Computed values

compound, system, functional, remark, H − H(AbA BcB) [meV per unit cell]
"WSSe/WSSe bilayer whose lower layer has its Se side up and upper layer its Se side down (S-W-Se then Se-W-S from the bottom), stacked midway between AbA BcB and AbA CaC", "at 8 GPa vertical pressure, sites listed from the bottom up, capitals for anions", HSE06-D3(BJ) on r²SCAN+rVV10 geometries, "not checked against measurements; sensitive to the layer spacing, which this method didn't relax", 76.77